Simulation summary

Compound & Space group & Case & Functional & V/N [Å³/atom] \\
\hline
HfGeSi$_{2}$O$_{8}$ & Imm2, #44 & biaxially strained by -1% in the (001) plane & PBEsol & 9.4 \\